DFT results

Crystal  Case  Method  Remark  Shortest Si–Co bond length [Å]  Length of the longest silicon–cobalt bond [Å]  Si-Si bond length (min) [Å]  Length of the longest silicon–silicon bond [Å]  Silicon–chlorine bond distance to the adsorbate [Å]  Silicon–tungsten bond distance to the adsorbate [Å]
bare CoSi2(111), ending in a Si-Co-Si trilayer  surface Si atom (bonded to 3 Co and 2 Si, and to Cl and W of the adsorbate; 0.1 Å above the adsorbate-free surface's top heavy atom) beside reacted WCl5 (split into Cl2W (on Co and Si), 2 × Cl (on Si) and Cl (on Co and Si)), coverage 0.91 per nm²  r2SCAN+rVV10  other products may be lower  2.17  2.34  2.56  2.57  2.20  2.51